{"formula": "polar Pca2₁ phase of ZrO₂ with 3.12 cat.% Mg and 6.25 cat.% Ta", "case": "all stresses relaxed to zero, one SQS model Zr₂₉Ta₂MgO₆₄, homogeneous (not domain-wall) switching with polar and spacer layers swapped", "xc": "r2SCAN+rVV10", "mean anion travel with respect to the cation sublattice [Å]": 0.565, "effective charge per anion over the polarisation reversal path [e]": -1.98}
{"formula": "a 6-atom Zn cluster on bare GaN(10-10)", "case": "lowest heaped or upright form", "xc": "r2SCAN+rVV10", "r_min(Zn-Zn) within the cluster [Å]": 2.43, "minimum distance to surface N atoms [Å]": 1.95, "Bader net charge on the supported cluster (positive = electron-deficient) [e]": 1.29, "Σm_Hirshfeld over the cluster atoms (spin only) [μ_B]": 0.0, "E_adh, frozen free-cluster reference (positive = bound) [eV]": 7.16}
{"formula": "zinc-blende InP", "sg": "F-43m, No. 216", "case": "point defect As(In), defect charge +1, spin moment 1 μB, 1×10²⁰ defects per cm³, 300 K, BTE-RTA, phonon-electron scattering not included", "xc": "HSE06 (partly with r2SCAN force constants) + T-matrix and Boltzmann transport", "remark": "the same calculation in r2SCAN missed its lab check on dopants that give free carriers; the defect's scattering is probably a little low; leaves out scattering by the defect's spin or reorientation; from a small supercell, whose images affect the defect strongly", "frequency below which phonons carry 50% of the heat [THz]": 0.92, "MFP below which phonons contribute 50% of the lattice thermal conductivity [nm]": 360}
{"formula": "thermal (non-plasma) ALD process for NiAl on Al-terminated NiAl(100) with sequential Ni(N,N'-diisopropylacetamidinate)2, AlCl₃ and H₂ exposures", "case": "doses: 10 Pa for 2 s then 100 Pa for 10 s then 100 Pa for 10 s, with 5 s purges, iPr-amd: N,N'-diisopropylacetamidinate", "xc": "a mean-field microkinetic model on rev-vdW-DF2 (worse than guessing on published processes)", "remark": "this model missed its lab check; the model has no sink for the precursor's carbon, so any that stays limits growth; no growth of NiAl, with solid C favoured; that may be false, as this functional puts deposition too far uphill", "net Al gain per ALD cycle at a substrate temperature of 400 °C [atoms/nm²]": 0.021, "net Ni gain per ALD cycle at a substrate temperature of 400 °C [atoms/nm²]": 0.022}